Simulation summary

Bi3V16O32 (P1)
functional: r2SCAN+U
crystallographic density D_x: 5.57 g cm⁻³
energy relative to competing phases: 13 meV atom⁻¹

orthorhombic Hf1 N1 Ti1 Zn1 (010) surface (Cmcm)
functional: DFT-r2SCAN
electron work function: 4.44 eV

Sr3Al3N5 (P-1)
functional: GW (G0W0@HSE06)
calculated bandgap energy: 4.05 eV

triclinic Al11 N1 O15 (P1)
functional: r2SCAN+rVV10
crystallographic density D_x: 3.71 g cm⁻³
energy relative to competing phases: 60 meV atom⁻¹
cohesive energy (E_coh): 6.47 eV atom⁻¹